crystal, system, theory, remark, result
non-crystalline Ga-Zn oxide of metal composition Ga:Zn = 5:1, "Ga atom (bonded to 4 O; 3.26 Å from the defect) at interstitial H (charge -1; as a hydroxyl; nearest metals Ga at 2.4 Å, Ga at 2.5 Å, Ga at 2.6 Å, Ga at 3.1 Å and Ga at 3.2 Å)", r2SCAN, such values missed their lab check; a learned potential made the glass; metals trap two of the electrons; includes a lasting rearrangement of the glass, gallium-71 quadrupolar coupling C_Q 19.9 MHz; asymmetry ηQ of the quadrupole coupling tensor 0.48
amorphous In-Ga oxide (In:Ga = 1:5), "O atom (bonded to 1 In and 2 Ga; 3.76 Å from the defect) at an O vacancy (charge +2; the missing O was bonded to 3 Ga; nearest metals Ga at 2.1 Å, Ga at 2.3 Å, Ga at 2.7 Å, Ga at 2.7 Å and Ga at 3.8 Å)", r2SCAN, "not checked against measurements; a learned potential made the glass; without the cell's charged background, about 0.2 eV higher per unit of positive charge; with the core hole its sign may differ", initial-state contribution to the O 1s binding energy shift from the average over O atoms in the defect-free film -0.25 eV; initial-state chemical shift of the O 1s XPS binding energy from the same atom's defect-free value -0.45 eV
gas-phase formation of Ta(CH₃)₂F₃ and Al(CH₃)₂F from Ta(CH₃)F₄ and Al(CH₃)₃ via ligand exchange, -, CCSD(T)//ωB97X-D3(BJ), not checked against measurements, enthalpy of reaction at 298 K -24.1 kJ mol⁻¹
interstitial H near the Al₂O₃/In-terminated InAs(001) interface, "2.1 Å into the InAs from interface 2, the lower cation-terminated (001) face of InAs against Al2O3, bonded to 1 As at charge +1, bonded to 1 In at charge -1", HISS, one site in one model; includes a wider rearrangement of the stack; not converged with the cell's size; a charge may be bound only by the small cell; the same calculation in HSE06 missed its lab check, "disproportionation energy U_eff for 2 D^q → D^(q+1) + D^(q−1), q = 0 -0.84 eV"
bixbyite Sc₂O₃, "complex formed by a substitutional zirconium impurity at the scandium site and a substitutional aluminum impurity at the scandium site, charge 0, C1 symmetry", PBEsol at r2SCAN's lattice, -, average Al–O bond length over 5 bonds to the defect Al 1.964 Å
alpha-quartz SiO₂, "boron interstitial defect, net spin 0 μB at charge +1 and 1 μB at charge 0, in a metastable form at charge 0", HSE06, one charge is never the lowest (negative U); such values missed their lab check, "E(q = +1, Req of q = 0) − E(q = +1, Req of q = +1) 1.76 eV; Huang–Rhys factor S for relaxation in charge state +1 from the geometry of charge state 0 67; energy of the effective phonon mode at charge +1, 1D configuration coordinate for the +1/0 transition 22 meV; energy of the effective phonon mode at charge 0, 1D configuration coordinate for the +1/0 transition 22 meV; emission bandwidth at 0 K for hole capture by a center of charge 0 0.62 eV"
AlN(101̄0) fully covered with Al–NH₂ and N–H groups (one adsorbate per top-layer Al or N), "band of the rock of CH3 bonded to N (the 2nd highest in wavenumber of 3 such; 3 modes per cell) at the reacting site after the step N-H* + Hf(NMe2)4 → N-Hf(NMe2)3* + HNMe2, 0.9 nm² cell", PBEsol, not checked against measurements; the product may have lower forms, surface-normal component of the infrared intensity per cell 6.8 km/mol
In₂O₃ in the amorphous phase, "O atom (bonded to 4 In; 2.66 Å from the defect) at interstitial H (charge +1; as a hydroxyl; nearest metals In at 2.5 Å, In at 2.6 Å, In at 2.7 Å, In at 2.8 Å and In at 2.9 Å)", r2SCAN, such values missed their lab check; a learned potential made the glass, electric quadrupole coupling constant C_Q of the O-17 nucleus 2.26 MHz; asymmetry ηQ of the quadrupole coupling tensor 0.70
non-crystalline In-Zn oxide of metal composition In:Zn = 2:1, "O atom (neighbours Zn at 1.97 Å (which has 4 O), In at 2.15 Å (4 O), In at 2.22 Å (6 O), In at 2.34 Å (6 O); 2.69 Å from the defect) at an O vacancy (charge +2; the missing O was bonded to 3 In; nearest metals In at 2.0 Å, In at 2.5 Å, In at 3.4 Å, In at 3.5 Å and In at 3.7 Å), 1 eV broadening, energy scale calibrated to ZnO's measured peak", LAK with a full core hole on r2SCAN geometries, such values missed their lab check; a learned potential made the glass, O K-edge absorption threshold (taken at a cross-section of 0.25 Mb) 531.03 eV; center of mass of the O K-edge XAS spectrum between 528 and 548 eV 538.00 eV; energy of the 1st of 3 peaks in the oxygen K-edge X-ray absorption spectrum 534.7 eV; photon energy of O K-edge absorption peak 2 of 3 536.7 eV; energy of the 3rd of 3 peaks in the O K-edge XAS spectrum 540.0 eV
β-Si₃N₄(0001) surface with 6.0 Cl atoms and 6.0 NH groups per nm², "etch step (*N)2(*NH)SiCl + HF(g) + HF(g) → (*N)(*NH)SiClF + *NH + HF(g) (HF breaking the Si-N back bond (to *N), with a second HF as the proton's relay), 1.50 nm² cell", r2SCAN+rVV10, not checked against measurements; a better way to the gas may need less, E_des of the gaseous product 0.24 eV
bare alpha-Al₂O₃ (0001), "Cl atom (bonded to Nb; Cl-Nb 2.37 Å) of intact adsorbed NbCl5, coverage 0.73 per nm²", r2SCAN ΔSCF on r2SCAN+rVV10 geometries, "not checked against measurements; at best metastable, as a reacted form is lower; less sure, as electrons probably drifted into a level that the hole pulls down", "Cl 2p3/2 CLS relative to gas-phase NbCl₅ (Cl bonded to Nb, averaged over 5 atoms) -2.48 eV; final-state (screening) contribution to the Cl 2p3/2 binding-energy shift relative to Cl bonded to Nb in gaseous NbCl₅, averaged over 5 such atoms -1.20 eV"
"Si(100)-(2×1), with one NH2 and one H on each dimer, and every NH2 on the same side of the row", "band of the antisymmetric C-H stretch of CH3 bonded to N (the lower in wavenumber of 2 such; 3 modes per cell) at the reacting site after the step N-H* + Hf(NEtMe)4 → N-Hf(NEtMe)3* + HNEtMe, 1.2 nm² cell", PBEsol, the product may have lower forms, mean length of the bonds involved in the stretch 1.112 Å